First-principles data

Formula, Symmetry, Method, Remark, "Energy of mixing ΔE_mix (reference states: WMoP2I2 and ReMoP2I2, both in space group Pmc21) [meV atom⁻¹]"
ReWMo2P4I4, No. 6, MACE-MPA-0 (machine-learned potential), doubtful: it includes the strain energy of another functional's geometry, 2.286